{"formula": "Mg3SeTe2", "sg": "I-4m2, No. 119", "case": "substitutional Mn impurity at the Mg site (Mn_Mg) (next to 2 Se and 2 Te), with 16.7% manganese", "xc": "optB88-vdW", "total spin moment ms of the cell [μB]": 5, "maximum atom-resolved spin moment [μB]": 4.418}
{"formula": "In3P2As", "sg": "Cm, No. 8", "case": "neutral vacancy on the As sublattice (V_As), 30-site supercell", "xc": "HSE", "remark": "doubtful", "total spin moment ms of the cell [μB]": 1}
{"formula": "ordered In0.625Al0.375P", "sg": "R3m, No. 160", "case": "neutral vacancy on the In sublattice (V_In) (site 3 of 5), 48-site supercell", "xc": "GGA-PBEsol", "remark": "doubtful: the moment doesn't fit the electron count, so bands are partly filled on this k-mesh", "total spin moment ms of the cell [μB]": 0.553, "maximum atom-resolved spin moment [μB]": 0.090}
{"formula": "NaBaPdH3", "sg": "P6_3/mmc, No. 194", "case": "substitutional Sr impurity at the Na site (Sr_Na), 1 out of 6", "xc": "GGA-PBE", "total spin moment ms of the cell [μB]": 0.999, "maximum atom-resolved spin moment [μB]": 0.059}
{"formula": "Cs2S3", "sg": "Cc, No. 9", "case": "substitutional P impurity at the S site (P_S) (4-fold site), 1 out of 18", "xc": "GGA-PBEsol", "total spin moment ms of the cell [μB]": 1, "maximum atom-resolved spin moment [μB]": 0.228}
{"formula": "NaKCl2", "sg": "P4/mmm", "case": "neutral Cl vacancy (next to 4 K and 2 Na), 32-atom cell", "xc": "GGA-PBE", "total spin moment ms of the cell [μB]": 0.999, "maximum atom-resolved spin moment [μB]": 0.015}
{"formula": "ordered PbZr0.5Ti0.5O3", "sg": "P4mm, No. 99", "case": "substitutional N impurity at the O site (N_O) (next to 1 Ti), with 16.7% nitrogen", "xc": "LDA", "total spin moment ms of the cell [μB]": 1, "maximum atom-resolved spin moment [μB]": 0.681}
{"formula": "Ga2AlN3", "sg": "P3m1, No. 156", "case": "neutral vacancy on the Ga sublattice (V_Ga) (site 3 of 4), 36-site supercell", "xc": "GGA-PBE", "remark": "doubtful: the moment doesn't fit the electron count, so bands are partly filled on this k-mesh", "total spin moment ms of the cell [μB]": 2.201, "maximum atom-resolved spin moment [μB]": 0.512}
{"formula": "MnV2O6", "sg": "C2/m, No. 12", "case": "neutral O self-interstitial (O_i), 27-site supercell", "xc": "PBEsol+U", "total spin moment ms of the cell [μB]": 15, "maximum atom-resolved spin moment [μB]": 4.527}
{"formula": "ordered AlP0.75Sb0.25", "sg": "P1, No. 1", "case": "substitutional Si impurity at the P site (Si_P) (site 2 of 3), 1 out of 12", "xc": "r²SCAN", "remark": "doubtful", "total spin moment ms of the cell [μB]": 0.333, "maximum atom-resolved spin moment [μB]": 0.034}
{"formula": "RbSn2AsBr2", "sg": "P-6m2, No. 187", "case": "substitutional Se impurity at the Br site (Se_Br), 1 out of 8", "xc": "GGA-PBEsol", "remark": "doubtful: the moment doesn't fit the electron count, so bands are partly filled on this k-mesh", "total spin moment ms of the cell [μB]": 0.707, "maximum atom-resolved spin moment [μB]": 0.050}
{"formula": "ordered Zr0.25Ti0.75O2", "sg": "C222, No. 21", "case": "substitutional In impurity at the Ti site (In_Ti) (site 1 of 2), 1 out of 9", "xc": "GGA-PBEsol", "total spin moment ms of the cell [μB]": 1, "maximum atom-resolved spin moment [μB]": 0.286}
{"formula": "MgCdZnTe3", "sg": "P3m1, No. 156", "case": "neutral vacancy on the Cd sublattice (V_Cd), 24-site supercell", "xc": "BLYP", "remark": "doubtful: the moment doesn't fit the electron count, so bands are partly filled on this k-mesh", "total spin moment ms of the cell [μB]": 0.778, "maximum atom-resolved spin moment [μB]": 0.081}
{"formula": "ordered W0.25Mo0.75STe", "sg": "P3m1, No. 156", "case": "substitutional Cl impurity at the S site (Cl_S) (site 3 of 4), 1 out of 16", "xc": "rVV10", "remark": "doubtful", "total spin moment ms of the cell [μB]": 0.235, "maximum atom-resolved spin moment [μB]": 0.072}
{"formula": "ordered Mg0.5Zn0.5Ga2O4", "sg": "F-43m, No. 216", "case": "neutral Zn on the Ga site (Zn_Ga), 28-site supercell", "xc": "GGA-PBEsol", "total spin moment ms of the cell [μB]": 0.998, "maximum atom-resolved spin moment [μB]": 0.133}
{"formula": "SnGe3Si2N8", "sg": "R3m", "case": "Al substituting for Si (6-fold site), 1 in 4", "xc": "GGA-PBEsol", "remark": "doubtful", "total spin moment ms of the cell [μB]": 0.919}
{"formula": "Rb2KAlF6", "sg": "Fm-3m, No. 225", "case": "substitutional Hg impurity at the K site (Hg_K), 1 out of 4", "xc": "GGA-PBEsol", "total spin moment ms of the cell [μB]": 0.999, "maximum atom-resolved spin moment [μB]": 0.467}
{"formula": "Ba2RuSnO6", "sg": "P4/mmm, No. 123", "case": "substitutional Sb impurity at the Sn site (Sb_Sn), 1 out of 4", "xc": "GGA-PBEsol", "remark": "doubtful", "total spin moment ms of the cell [μB]": 2.785, "maximum atom-resolved spin moment [μB]": 0.383}
{"formula": "TiSnS4", "sg": "P-3m1", "case": "Bi substituting for S (next to 3 Ti), under -1.2% of biaxial strain in the (0001) plane, 1 in 16", "xc": "LDA", "remark": "doubtful", "total spin moment ms of the cell [μB]": 0.218, "maximum atom-resolved spin moment [μB]": 0.051}
{"formula": "Ta2O5", "sg": "Cmmm, No. 65", "case": "substitutional Ti impurity at the Ta site (Ti_Ta), 1 out of 8", "xc": "HSE", "remark": "doubtful", "total spin moment ms of the cell [μB]": 0.500, "maximum atom-resolved spin moment [μB]": 0.082}
{"formula": "ordered In0.25Ga0.75S", "sg": "P3m1, No. 156", "case": "substitutional Cl impurity at the S site (Cl_S) (site 2 of 4), 1 out of 16", "xc": "vdW-DF-cx", "remark": "doubtful: the moment doesn't fit the electron count, so bands are partly filled on this k-mesh", "total spin moment ms of the cell [μB]": 0.556, "maximum atom-resolved spin moment [μB]": 0.067}
{"formula": "zinc-blende SiC", "case": "neutral vacancy on the C sublattice (V_C), 54-site supercell", "xc": "PBE+D3(BJ)", "remark": "doubtful: the moment doesn't fit the electron count, so bands are partly filled on this k-mesh", "total spin moment ms of the cell [μB]": 0.662, "maximum atom-resolved spin moment [μB]": 0.133}
{"formula": "ordered Ge0.75Si0.25O2", "sg": "Cmmm, No. 65", "case": "substitutional N impurity at the O site (N_O) (site 3 of 3), 1 out of 16", "xc": "vdW-DF-cx", "total spin moment ms of the cell [μB]": 1, "maximum atom-resolved spin moment [μB]": 0.788}
{"formula": "Ga5AlN5P", "sg": "R3, No. 146", "case": "neutral vacancy on the N sublattice (V_N) (site 3 of 3), 24-site supercell", "xc": "GGA-PBEsol", "remark": "doubtful", "total spin moment ms of the cell [μB]": 0.114, "maximum atom-resolved spin moment [μB]": 0.014}